When gaseous AlF3(thf) (name: trifluoro(tetrahydrofuran)aluminium) is calculated with ωB97M-V without VV10//ωB97X-D3(BJ) (remark: not checked against measurements), the isotropic static electronic polarizability is 10.4 Å^3.

When gaseous RuF2Cl (name: chlorodifluororuthenium) is calculated with ωB97M-V without VV10//ωB97X-D3(BJ) (remark: not checked against measurements), the isotropic static electronic polarizability is 8.29 Å^3.

When gaseous TeH(tBu) (name: (tert-butyl)hydridotellurium) is calculated with ωB97M-V without VV10//ωB97X-D3(BJ) (remark: not checked against measurements), the isotropic static electronic polarizability is 14.0 Å^3.

We ran ωB97M-V without VV10//ωB97X-D3(BJ) on gaseous B(vinyl)3 (name: trivinylborane) (remark: not checked against measurements) and found that its isotropic static electronic polarizability is 14.0 Å^3.

When gaseous GeMe(OMe)2 (name: dimethoxo(methyl)germanium) is calculated with ωB97M-V without VV10//ωB97X-D3(BJ) (remark: not checked against measurements), the isotropic static electronic polarizability is 12.2 Å^3.

We ran ωB97M-V without VV10//ωB97X-D3(BJ) on gaseous TeCl2 (name: tellurium dichloride) (remark: not checked against measurements) and found that its isotropic static electronic polarizability is 10.2 Å^3.

We ran ωB97M-V without VV10//ωB97X-D3(BJ) on gaseous AlHCl2 (name: dichlorohydridoaluminium) (remark: not checked against measurements) and found that its isotropic static electronic polarizability is 7.86 Å^3.

When gaseous ZrCpH2 (name: (cyclopentadienyl)dihydridozirconium) is calculated with ωB97M-V without VV10//ωB97X-D3(BJ) (remark: not checked against measurements), the isotropic static electronic polarizability is 15.7 Å^3.

When gaseous IrCp(CO)(SMe2) (name: carbonyl(cyclopentadienyl)(dimethyl sulfide)iridium) is calculated with ωB97M-V without VV10//ωB97X-D3(BJ) (remark: not checked against measurements), the isotropic static electronic polarizability is 22.8 Å^3.

We ran ωB97M-V without VV10//ωB97X-D3(BJ) on gaseous InMeF (name: fluoro(methyl)indium) (remark: not checked against measurements) and found that its isotropic static electronic polarizability is 8.65 Å^3.

We ran ωB97M-V without VV10//ωB97X-D3(BJ) on gaseous Si(nBu)F2 (name: butyldifluorosilicon) (remark: not checked against measurements) and found that its isotropic static electronic polarizability is 11.7 Å^3.

When gaseous B(OH) (name: hydroxoboron) is calculated with ωB97M-V without VV10//ωB97X-D3(BJ) (remark: not checked against measurements), the isotropic static electronic polarizability is 3.86 Å^3.